* NaCdPO4 (Pnma): r2SCAN meta-GGA Pugh's ductility index (B/G) 2.33, longitudinal sound velocity v$_L$ 5.66 km s⁻¹, transverse sound velocity 2.96 km s⁻¹, Debye sound velocity v$_D$ 3.31 km s⁻¹, Debye temperature 422 K, amorphous limit of the lattice thermal conductivity 1.2 W/m·K
* CaPtAu (Imma): r2SCAN meta-GGA calculated bandgap energy 0.00 eV
* C8H5F3N2O (P-1): r2SCAN+rVV10 occupation n_2p per C atom 2.4, occupied C 2p band center relative to the valence band maximum -5.56 eV, occupation n_1s per H atom 0.6, occupied H 1s band center relative to the valence band maximum -5.76 eV, occupation n_2p per O atom 4.7, occupied O 2p band center relative to the valence band maximum -3.20 eV
* AlZn$_3$Zr$_2$ (Pmm2, No. 25): r2SCAN meta-GGA reflection dip wavelength λ$_{dip}$ 400 nm, R at the reflectance dip 38 %
* EuNi$_5$ (P6/mmm, No. 191): r2SCAN meta-GGA real permittivity ε′ at 633 nm -6.8, Im(ε) at 633 nm 23
* B$_6$Np (Pm-3m, No. 221): r2SCAN meta-GGA modulus of the Np atomic spin moment with SO coupling 3.61 Bohr magnetons
* C23H32N4 (P1): r2SCAN+rVV10 C$_{45}$ 1.4 GPa, C$_{46}$ -3.2 GPa, C$_{56}$ 1.1 GPa
* ordered In$_{0.5}$Al$_{0.5}$O (R-3m, No. 166): r2SCAN meta-GGA total solar absorptance of an opaque surface 68 %, visible light transmittance of a 10 nm film 46 %, bandwidth of hyperbolic dispersion 0.00 eV, average interband contribution to Im(ε) in the 800–2500 nm range 6.7
* Ga$_6$La$_5$Y (Cmmm, No. 65): r2SCAN meta-GGA C$_{11}$ 106 GPa, C$_{12}$ 19.1 GPa, C$_{13}$ 45.5 GPa, C$_{22}$ 110 GPa, C$_{23}$ 46.8 GPa, C$_{33}$ 82.5 GPa
* Cu$_2$Se$_4$SiZn (I-42m, No. 121): r2SCAN meta-GGA in-plane electron effective mass m*$_{ab}$ 0.13 m0, c-axis electron effective mass 0.16 m0
* Mn2Si (P-62m): r2SCAN meta-GGA imaginary part of the interband dielectric function at 0.5 eV 35, imaginary part of the interband dielectric function at 0.75 eV 32, imaginary part of the interband dielectric function at 1 eV 30, imaginary part of the interband dielectric function at 1.25 eV 34, imaginary part of the interband dielectric function at 1.5 eV 28, imaginary part of the interband dielectric function at 2 eV 20
* F$_6$SbSn (Fm-3m, No. 225): r2SCAN meta-GGA imaginary part of the interband dielectric function at 0.5 eV 0.00, imaginary part of the interband dielectric function at 0.75 eV 0.00, imaginary part of the interband dielectric function at 1 eV 0.00, imaginary part of the interband dielectric function at 1.25 eV 0.00, imaginary part of the interband dielectric function at 1.5 eV 0.00, imaginary part of the interband dielectric function at 2 eV 0.01
* AlBaF$_6$Na (Pna2$_1$, No. 33): HSE06 hybrid DFT calculated bandgap energy 9.48 eV
* InIrZr$_6$ (R-3, No. 148): r2SCAN meta-GGA plasma energy 3.06 eV, RMS Fermi velocity 2.74 ×10⁵ m/s, ρλ 15.8 ×10⁻¹⁶ Ω m², ω$_p$,min 2.73 eV, ω$_p$,max 3.21 eV, ρλ along the most favorable axis 14.6 ×10⁻¹⁶ Ω m²
* LaBiSb2 (P4/mmm): r2SCAN+rVV10 plasma energy 6.75 eV, RMS Fermi velocity 9.75 ×10⁵ m/s, ρλ 11.1 ×10⁻¹⁶ Ω m², ω$_p$,min 6.64 eV, ω$_p$,max 6.80 eV, ρλ along the most favorable axis 11.1 ×10⁻¹⁶ Ω m²
* B$_4$CrHf (Pbam, No. 55): r2SCAN meta-GGA V$_{zz}$ at the Hf nucleus -8.08 ×10²¹ V/m², EFG asymmetry parameter η at the Hf site 0.08, Hf quadrupolar coupling constant C$_Q$ (absolute value) 658 MHz, maximum hafnium nuclear quadrupole resonance (NQR) frequency 141 MHz, V$_{zz}$ at the Cr nucleus 2.35 ×10²¹ V/m², EFG asymmetry parameter η at the Cr site 0.86
* K$_2$O$_{21}$V$_8$ (C2/m, No. 12): r2SCAN shifted to the HSE06 gap long-wavelength index of refraction 2.28, ion-clamped dielectric constant 5.18, refractive index n (λ = 589 nm) 2.44, Δn (long-wavelength limit) 0.158, birefringence at a wavelength of 589 nm 0.288, direct absorption onset at α = 1 μm⁻¹ 2.68 eV
* Ba2La2NiW2O12 (R-3m): r2SCAN+U effective density of states for holes at T = 300 K 3.2e+20 per cm³, E(VB) − E(VB−1) in the spin channel of the valence-band maximum 0.00 eV, E$_{VBM}$ − E$_{VBM}$(opposite spin) 0.40 eV
* CaF$_8$Li$_2$Nb (I-4, No. 82): HSE06 hybrid DFT calculated bandgap energy 3.21 eV
* Ba$_5$InSi$_2$ (I4/mcm, No. 140): r2SCAN meta-GGA C$_{11}$ 41.0 GPa, C$_{12}$ 15.4 GPa, C$_{13}$ 14.7 GPa, C$_{33}$ 37.9 GPa, C$_{44}$ 12.9 GPa, C$_{66}$ 18.5 GPa
* Ca$_2$MoNi$_3$P$_4$ (P-4m2, No. 115): r2SCAN meta-GGA average interband contribution to Im(ε) in the 800–2500 nm range 22
* C$_3$H$_5$Cl$_3$MnN$_2$ (C2/c, No. 15): r2SCAN+rVV10 b-axis hole effective mass 4.0 m0, m*$_h$,a 16 m0
* Na6PdAu2 (R-3m): r2SCAN meta-GGA lightness (L*) 83, CIELAB red-green coordinate a* -3, CIE b* 10, C* (CIELAB color) 11
* IrN$_2$ (P2$_1$/c, No. 14): r2SCAN meta-GGA C$_{46}$ -33.9 GPa